{"compound": "Ba2RuO2Se2", "space_group": "C2/m, monoclinic", "method": "DFT (PBEsol)", "mean atomic volume [Å^3/atom]": 21.3}
{"compound": "Mo3Ru5", "space_group": "P-6m2, hexagonal", "system": "(11-20) surface plane, 6.8 Å thin film", "method": "r2SCAN+D3(BJ)", "surface energy γ [J/m2]": 3.47}
{"compound": "PtSbSe", "space_group": "Pmn2_1, orthorhombic", "system": "(0 1 0) surface plane, 5.2 Å thin film", "method": "r2SCAN+SOC", "remark": "doubtful", "density of states within about 0.2 eV of the Fermi energy [states/eV per atom]": 0.500}
{"compound": "Nb4V3MoCr16", "space_group": "P-43m", "method": "PET-OMat-S (machine-learned potential)", "transverse acoustic velocity vT in polycrystalline form [km/s]": 2.749, "elastic-constant Debye temperature TD [K]": 389.4}
{"compound": "BaTiV2O8", "space_group": "C2/m, monoclinic", "method": "DFT (PBEsol)", "orientationally averaged effective hole mass (harmonic average) [m₀]": 2.194, "Hill shear modulus [GPa]": 28.82, "Hill Young's modulus EH [GPa]": 73.34, "ν_VRH": 0.273, "longitudinal sound velocity vl (polycrystalline) [km/s]": 4.941}
{"compound": "TiVW", "space_group": "P4/nmm, tetragonal", "system": "(1 0 0) surface plane, 6.2 Å thin film", "method": "r2SCAN+SOC", "density of states within about 0.2 eV of the Fermi energy [states/eV per atom]": 1.171}
{"compound": "hexagonal Be3N2", "system": "(10-10) surface plane, 7.4 Å thin film", "method": "r2SCAN meta-GGA", "ionisation energy [eV]": 5.17}
{"compound": "GeS2", "space_group": "I-42d, tetragonal", "method": "GW (G₀W₀@r2SCAN)", "calculated largest Eg near the Fermi energy [eV]": 4.315, "calculated energy gap between occupied and unoccupied states [eV]": 4.315, "experiment": "GeS2 (phase not stated): band gap 3.4 eV"}
{"compound": "ZnIn2Se2S2", "space_group": "Cmm2, orthorhombic", "method": "HSE06 hybrid DFT", "me* [m₀]": 0.18}
{"compound": "Y2Pt6Al", "space_group": "C2/m, monoclinic", "method": "DFT (PBEsol)", "bulk modulus B [GPa]": 176}
{"compound": "Be4SiGe3P2Sb2As4", "space_group": "P1, triclinic", "method": "r2SCAN meta-GGA", "enthalpy of formation [eV per atom]": -0.16}
{"compound": "Zr3FeAl3Si2", "space_group": "P-62m, hexagonal", "system": "Hf at the Zr position (HfZr), 16.7% Hf substitution", "method": "r2SCAN meta-GGA", "density of states within about 0.4 eV of the Fermi energy [states/eV per atom]": 0.575}
{"compound": "MgTl2SiTe4", "space_group": "I-42m, tetragonal", "system": "(1 0 0) surface plane, 16.7 Å thin film", "method": "PET-OMAD-S (machine-learned potential)", "surface energy γ [J/m2]": 0.16}
{"compound": "CoPt2Ni", "space_group": "P4/mmm", "system": "(110) surface, 3.8 Å film", "method": "r2SCAN meta-GGA", "work function Φ [eV]": 5.25}
{"compound": "LaScAgGa", "space_group": "F-43m, cubic", "system": "(1 1 0) surface plane, 12.6 Å thin film", "method": "r2SCAN+SOC", "work function Φ [eV]": 3.15}
{"compound": "YSc7N8", "space_group": "Fm-3m, cubic", "system": "neutral Y-on-Sc antisite (YSc) (site 2 of 2), pure-element reservoirs, 32-atom supercell", "method": "DFT-LDA", "E_f [eV]": 1.33}